Computed values

Formula  System  Theory  Remark  Energy of the relaxed slab containing the Kr, plus the ejecta at rest, minus that of the untouched slab and the free projectile [eV]
H-Si(100)(2×1) with one Si-H bond on each dimer atom  one impact of a neutral 25 eV Kr atom, normal incidence aimed 1.92 Å from one Si and 0.14 Å from another, these lying 1.2 Å and 2.5 Å below the top respectively, slab at 0 K  r²SCAN+rVV10 on r²SCAN geometries  not checked against measurements; the slab is thin for this impact; not converged with the k-mesh; a longer run might end differently; one trajectory, not a mean  9.89